Calculated properties

silver yttrium gallium selenide (Ag2YGaSe4) in I-4, no. 82; PBE0; mean atomic volume 27.9 Å^3/atom
FeCo2In2Ga2 in Fmmm; LDA (remark: doubtful: it includes the strain energy of another functional's geometry); formation energy referenced to the I4/mmm phases of FeCo2In4 and FeCo2Ga4 74.98 meV/atom